aqueous [Te(C6H5O7)(OH)4]⁻, octahedral, singlet, ligand bound by 1 alcohol O and 1 carboxyl O, protonated at carboxyl O; ligand, in any protonation state: citrate by B3LYP-D4/C-PCM with no outer waters -> largest harmonic wavenumber 3719 cm⁻¹
gaseous isopropoxodimethylaluminium dimer ([AlMe2(OiPr)]2), C atom (bonded to 3 H and C; one of 4 alike), free molecule by PBEsol ΔSCF on r2SCAN+rVV10 geometries (remark: its lab check passed, but lacked some of these elements) -> C 1s core ionization energy (vacuum-level reference, calibrated using one measured peak) 290.67 eV, ΔEB(C 1s) relative to C bound to 4 H in CH4(g) -0.17 eV